- amorphous HfAl2O5, reaction Al-O + H2 → Al-H + H-O of one molecule with one Al-O bond, at one 1.66 Å bond picked for a low transition state, with the attacked Al bonded to 4 O, and the leaving O to 2 Al at an angle of 139° to the bond: r2SCAN on r2SCAN+rVV10 geometries (remark: barely checked against measurements; a learned potential made the glass; other bonds change too; probably about 0.2 eV too low, to judge by coupled cluster on molecules; the search is unsure in glasses with a metal; the attacked bond doesn't fully break) transition-state energy relative to the gas-phase molecule and pristine glass 1.41 eV, E<sub>a</sub> (from the molecule's lowest state next to the bond) 0.76 eV